Simulation summary

At the r2SCAN level, In2AlNAs2 in I-4m2 (remark: without LO-TO splitting) shows a top zone-centre optical mode of 432 cm-1.

According to vdW-DF-cx, Sr4AgAu3Bi4 in Cm (remark: doubtful: it includes the strain energy of another functional's geometry) has a formation energy of -0.70 eV atom⁻¹.

At the rev-vdW-DF2 level, SnSi7 in I-42m shows a volume of 21.9 A^3/atom.

According to r2SCAN, SnGe4C in I-4m2 has a volume of 20.6 A^3/atom.

At the PBEsol+SOC level, K2NbRuO6 in Fm-3m shows a density of electronic states g(E) within roughly 0.2 eV on either side of the Fermi level of 0.507 states/eV per atom.

According to HSE06, Ba2InPO6 in Fm-3m has a computed lowest direct bandgap of 2.302 eV.

At the PET-MAD-S 1.6 (machine-learned potential) level, Ti4InMgC2 in P-6m2 (remark: without LO-TO splitting) shows a top zone-centre optical mode of 623 cm-1.

According to PBEsol, RbCdCl3 in P63/mmc (-1.5% biaxial strain in the (10-10) plane) has a computed lowest direct bandgap of 3.442 eV.

According to PBEsol, Ti2WAl5 in Pmmm has a formation energy of -0.30 eV atom⁻¹.

At the r2SCAN+SOC level, Sr2CdIn3 in Cm shows a density of electronic states g(E) within roughly 0.2 eV on either side of the Fermi level of 0.336 states/eV per atom.

At the r2SCAN level, anti-Ruddlesden–Popper Ca4Bi2O (under +4.5% shear between [100] and [001]) (remark: without LO-TO splitting) shows a top zone-centre optical mode of 316 cm-1.

At the r2SCAN level, Ba3Y in Cmmm shows a formation energy of 0.18 eV atom⁻¹.

At the PET-MAD-S 1.6 (machine-learned potential) level, MgHg5Se4Te2 in P3m1 shows a volume of 31.2 A^3/atom.

According to PBEsol, RbK2ReO4 in I-4 ((001) biaxial strain, ε = -1.6%) has a volume of 19.1 A^3/atom.

At the evGW0@r2SCAN level, In4GaP4Sb in Imm2 (at a pressure of 6 GPa) shows a computed energy band gap of 1.25 eV.

At the PBEsol level, Cu2SnSiO6 in Pmm2 (under +2.25% shear between [100] and [010]) (remark: not the ground state; doubtful: it relaxed to a cell whose proportions differ from the given one's by over 8%) shows a maximum atom-resolved spin moment of 0.608 μ_B, a strain energy of 0.468 meV per atom and a τ of 0.556 GPa.

At the PET-OMAD-S (machine-learned potential) level, Sc4Nb4SnGe3 in I4mm shows a volume of 19.2 A^3/atom.

At the HLE17 level, Pb3ZnSTe3 in R3m shows a mh* (harmonic average over directions) of 0.251 m_0.

At the r2SCAN level, LaHfP2 in R-3m (with the lattice vectors of SrHfP2) shows an ab-plane ρ × λ of 15.43 10⁻¹⁶ Ω m² and an out-of-plane (c-axis) ρλ product of 17.63 10⁻¹⁶ Ω m².

According to r2SCAN, VPdGeSi in Pmn21 (with the lattice vectors of HfPdGeSi) (remark: without LO-TO splitting) has a top zone-centre optical mode of 297 cm-1.

At the r2SCAN level, Cu2SnTe3 in Imm2 shows a volume of 28.7 A^3/atom.

According to AM05, Ag2In3 in P-3m1 has a formation energy of 0.01 eV atom⁻¹.

At the TM level, Nb4Al3 in P6/mmm shows a formation energy of -0.30 eV atom⁻¹.

At the r2SCAN level, CdGa4P4Se in R3m shows a volume of 21.6 A^3/atom.